{"compound": "LaTa5N4", "space_group": "P2/m", "method": "r²SCAN", "formation enthalpy [eV/atom]": -1.16}
{"compound": "MgMo2O4", "space_group": "Fd-3m", "method": "HSE06", "formation enthalpy [eV/atom]": -1.98}
{"compound": "Pd2S", "space_group": "P-43m", "method": "r²SCAN+rVV10", "formation enthalpy [eV/atom]": -0.28}
{"compound": "Cu6B12O25", "space_group": "C2", "method": "r²SCANh", "formation enthalpy [eV/atom]": -2.05}
{"compound": "Nb5B3", "space_group": "Pmc2_1", "method": "r²SCAN", "formation enthalpy [eV/atom]": -0.65}
{"compound": "Ge2TaSe4", "space_group": "P1", "method": "r²SCAN+rVV10", "formation enthalpy [eV/atom]": -0.46}
{"compound": "YSbSe4", "space_group": "Pnma", "method": "r²SCAN+rVV10", "formation enthalpy [eV/atom]": -1.04}
{"compound": "Y2Rh3Pt3B4", "space_group": "P6/mmm", "method": "r²SCAN", "formation enthalpy [eV/atom]": -0.72}
{"compound": "KAlSiSe4", "space_group": "I222", "method": "r²SCAN+rVV10", "formation enthalpy [eV/atom]": -1.02}
{"compound": "Mg3NTe2", "space_group": "C2/m", "method": "r²SCAN+rVV10", "formation enthalpy [eV/atom]": -0.68}
{"compound": "YbSiBr6", "space_group": "P-1", "method": "r²SCAN+rVV10", "formation enthalpy [eV/atom]": -1.40}
{"compound": "ScInN2", "space_group": "P-4m2", "method": "r²SCAN", "formation enthalpy [eV/atom]": -0.96}
{"compound": "IrSF", "space_group": "P6_1", "method": "r²SCAN+rVV10", "formation enthalpy [eV/atom]": -1.01}
{"compound": "MnCoIr2", "space_group": "Pmma", "method": "r²SCAN", "formation enthalpy [eV/atom]": -0.14}
{"compound": "La3MoAs5", "space_group": "Pbam", "method": "r²SCAN+rVV10", "formation enthalpy [eV/atom]": -1.28}
{"compound": "LiMg2NiO4", "space_group": "C2/m", "method": "r²SCAN+U", "formation enthalpy [eV/atom]": -2.29}
{"compound": "MgScCl4", "space_group": "P-3m1", "method": "r²SCAN+rVV10", "formation enthalpy [eV/atom]": -2.25}
{"compound": "BiCu3O4", "space_group": "P2_1/m", "method": "r²SCAN+rVV10", "formation enthalpy [eV/atom]": -0.87}
{"compound": "CrHfO5", "space_group": "Pnma", "method": "r²SCAN+rVV10", "formation enthalpy [eV/atom]": -2.56}
{"compound": "CuAuCrO5", "space_group": "C2/m", "method": "r²SCAN+U", "formation enthalpy [eV/atom]": -1.02}
{"compound": "MnCrTh2S6", "space_group": "P2_1/c", "method": "r²SCAN", "formation enthalpy [eV/atom]": -1.78}
{"compound": "ordered Hg0.5Zn0.5O", "space_group": "R-3m", "method": "r²SCAN", "formation enthalpy [eV/atom]": -0.96}
{"compound": "GeIr2O6", "space_group": "Pbcn", "method": "r²SCAN", "formation enthalpy [eV/atom]": -1.12}
{"compound": "Li4OF2", "space_group": "R-3m", "method": "r²SCAN", "formation enthalpy [eV/atom]": -2.61}